## tetragonal CdCu₂Yb₅ (I4/mcm), neutral Cd-on-Yb antisite defect (14-fold site), 32-atom cell, from the pure elements
GGA-PBEsol results
formation energy: -0.07 eV

## orthorhombic NiPS (Pca2₁), neutral vacancy on the Ni sublattice, 24-atom cell, from the pure elements
optB88-vdW results
remark: doubtful: it includes the strain energy of another functional's geometry
formation energy: 2.18 eV